Co2NiGe2 (R3m), at 12 GPa | HSE12 | density of states within about 0.2 eV of the Fermi level: 0.283 states/eV per atom
cubic TiNbMoCo (F-43m, cubic) | AM05 | density of states within about 0.2 eV of the Fermi level: 0.658 states/eV per atom | largest spin moment on one atom: 0.000 μB
CuAl2-type Ta2Ni, -2% (100) biaxial strain | DFT (PBEsol) | density of states within about 0.2 eV of the Fermi level: 0.934 states/eV per atom | energy relative to the unstrained cell: 14.05 meV/atom | mean in-plane stress, positive in tension: -7.689 GPa
trigonal Y3AsS2 (P-3m1, trigonal), with the lattice vectors of Sc3AsS2 | DFT (PBEsol) | density of states within about 0.2 eV of the Fermi level: 0.309 states/eV per atom | Drude plasma energy (mean over directions): 5.548 eV | Drude plasma energy (in the basal plane): 5.805 eV | Drude plasma energy (along c): 4.995 eV | resistivity times mean free path, ρλ (mean over directions): 13.77 10⁻¹⁶ Ω m² | resistivity times mean free path, ρλ (in the basal plane): 12.45 10⁻¹⁶ Ω m²